crystal & system & functional & remark & effective correlation energy U (charge -2) [eV] & effective correlation energy U (charge -3) [eV] \\
\hline
a Si vacancy near the interface of nitrided SiO2 on the polar faces of 4H-SiC & 3.2 Å into the 4H-SiC from interface 1, the Si face, (0001), of 4H-SiC against nitrided SiO2, at a site bonded to 4 C & HISS & one site in one model; the same calculation in HSE06 missed its lab check & 0.57 & 0.57 \\